DFT results

crystal  space group  case  theory  remark  energy difference ΔE with respect to the C2/m phase [meV per atom]
TiS2 (titanium disulfide)  Pa-3  -  LDA  doubtful: it includes the strain energy of another functional's geometry  99.25
RhCo  Pm-3m  -  r²SCAN  doubtful: it includes the strain energy of another functional's geometry  -57.89
GeO2  Fm-3m  -  r²SCAN  doubtful: two programs disagree under PBEsol  663.5
CoGe (cobalt monogermanide)  P6_3/mmc  wurtzite-type initial configuration  MS-PBEl  doubtful: it includes the strain energy of another functional's geometry  549.1
CrAs2 (chromium diarsenide)  Pnnm  -  PBEsol+SOC  not the ground state; doubtful: it includes the strain energy of another functional's geometry  138.3
In4Bi  P-3m1  -  TM  doubtful: it includes the strain energy of another functional's geometry  11.61
SiO2 (silica)  I4_1/amd  -  LDA  -  21.48
YCuS2  P3m1  -  OFR2  doubtful: it includes the strain energy of another functional's geometry  6.29